We ran transition-state theory on rev-vdW-DF2//r²SCAN+rVV10 on the reaction O-H* + O-Mg(EtCp)* → (O)2Mg* + EtCpH (later ligand exchange; following O-H* + Mg(EtCp)2 → O-Mg(EtCp)* + EtCpH; the grafted Mg is bonded to one O and one OH of the surface) on amorphous SiO2 with 4.1 OH per nm² (1.45 nm² cell) (remark: r2SCAN+rVV10 missed its lab check on barriers; one patch of a glass that a learned potential made; the products lie above the transition state) and found that its log10 k_forward in s⁻¹ out of the initial state at 100 °C is 7.5, its log10 k_forward in s⁻¹ out of the initial state at 200 °C is 8.6, its log10 k_forward in s⁻¹ out of the initial state at 300 °C is 9.4 and its log10 k_forward in s⁻¹ out of the initial state at 400 °C is 9.9.